DFT results

[rev-vdW-DF2 on r2SCAN+rVV10 geometries] lone Fe adatom on suspended monolayer graphene with a Stone-Wales defect (remark: the same calculation in r2SCAN+rVV10 missed its lab check): binding energy (at its deepest site, against the free atom, positive if bound) = 1.30 eV, energy relative to the free atom (at the transition state for passing through) = 0.91 eV, energy relative to an adatom on the pristine sheet (at its deepest site) = -0.76 eV, energy relative to an adatom on the pristine sheet (at the transition state for passing through) = 1.46 eV
[rev-vdW-DF2 on r2SCAN+rVV10 geometries] one Cd adatom on unsupported graphene with a tri-vacancy (remark: the same calculation in r2SCAN+rVV10 missed its lab check): binding energy (at its deepest site, against the free atom, positive if bound) = 0.44 eV, energy relative to the free atom (at the transition state for passing through) = -0.45 eV, energy relative to an adatom on the pristine sheet (at its deepest site) = -0.30 eV, energy relative to an adatom on the pristine sheet (at the transition state for passing through) = -0.31 eV
[HSE06+rVV10 on r2SCAN+rVV10 geometries] Cu single atom on free-standing 1L 1H-MoS₂ with an opposite-face S divacancy at minimum separation, at 2% biaxial tensile strain (remark: the same calculation in r2SCAN+rVV10 missed its lab check): binding energy (at its deepest site, against the free atom, positive if bound) = 3.20 eV, energy relative to the free atom (at the transition state for passing through) = -1.12 eV, energy relative to an adatom on the pristine sheet (at its deepest site) = -1.57 eV, energy relative to an adatom on the pristine sheet (at the transition state for passing through) = 0.51 eV
[RPBE on r2SCAN+rVV10 geometries] one gallium atom on free-standing graphene with a single carbon vacancy whose 3 rim atoms are replaced by nitrogen (remark: the same calculation in r2SCAN+rVV10 missed its lab check): binding energy (at its deepest site, against the free atom, positive if bound) = 3.57 eV, energy relative to the free atom (at the transition state for passing through) = 0.02 eV, energy relative to an adatom on the pristine sheet (at its deepest site) = -3.09 eV, energy relative to an adatom on the pristine sheet (at the transition state for passing through) = 0.50 eV
[DFT-r2SCAN] Cu [Fm3̄m], substitutional Cl-Cl pair on Cu sites, 108-site supercell, pair separation 2.91 Å, lattice-site separation 2.53 Å, 2 common host neighbors (remark: this method missed its lab check on indium's pairs in Cu and Ag; the interaction reaches far, so further shells and periodic images may matter): binding energy (positive if they attract) = 0.647 eV
[rev-vdW-DF2 on r2SCAN+rVV10 geometries] lone ruthenium atom on a free-standing one-layer 1T-SnS₂ membrane with one missing S atom in the top face (remark: the same calculation in r2SCAN+rVV10 missed its lab check): binding energy (at its deepest site, against the free atom, positive if bound) = 7.47 eV, energy relative to the free atom (at the transition state for passing through) = -4.41 eV, energy relative to an adatom on the pristine sheet (at its deepest site) = -1.89 eV, energy relative to an adatom on the pristine sheet (at the transition state for passing through) = 1.17 eV
[r2SCAN+rVV10] one Na atom on a free-standing trigonal-prismatic (1H) MoSe₂ monolayer missing one Se atom from its upper face (remark: this method missed its lab check): binding energy (at its deepest site, against the free atom, positive if bound) = 2.38 eV, energy relative to the free atom (at the transition state for passing through) = 3.37 eV, energy relative to bulk Na (at its deepest site) = -1.25 eV, energy relative to bulk Na (at the transition state for passing through) = 4.50 eV, energy relative to an adatom on the pristine sheet (at its deepest site) = -1.20 eV, energy relative to an adatom on the pristine sheet (at the transition state for passing through) = 4.56 eV
[RPBE on r2SCAN+rVV10 geometries] one Ru atom on defect-free freestanding single-layer GaS (remark: the same calculation in r2SCAN+rVV10 missed its lab check): binding energy (at its deepest site, against the free atom, positive if bound) = 4.19 eV